Compound & System & Functional & Remark & Isotropic ⁶⁹Ga hyperfine coupling a [MHz] & Axial ⁶⁹Ga hyperfine coupling b (A∥ = a + 2b) [MHz] \\
\hline
wurtzite GaN & Mg-P pair (Mg$_{\mathrm{Ga}}$–P$_{\mathrm{N}}$), charge 0, spin 1/2, about C3v symmetry, nucleus: Ga with 4 N at 1.94 to 1.95 Å, 4.6 Å from the atom with the most spin, mean of 6 alike & r²SCAN on HSE06 geometries & the isotropic part lacks core polarization; in a test radical the isotropic part was over 25% off the all-electron value & -8.72 & 0.88 \\
monoclinic Ga$_{2}$O$_{3}$ & C interstitial, charge +1, spin 1/2, about C1 symmetry, nucleus: Ga with 6 O at 1.92 to 2.07 Å, 2.68 Å from the atom with the most spin & DD-PBE0 on HSE06 geometries & this charge is never the stable one; the isotropic part lacks core polarization & 194 & 5.68 \\